compound	system	theory	remark	E_seg at the most stable segregation site, relative to a substitutional site in bulk NiSi₂ (negative if bound) [eV]
silicon substituting for nickel at the Σ5 (210)[001] symmetric tilt grain boundary in fluorite NiSi₂	one antisite atom per 1.30 nm²	r2SCAN	not checked against measurements	-1.57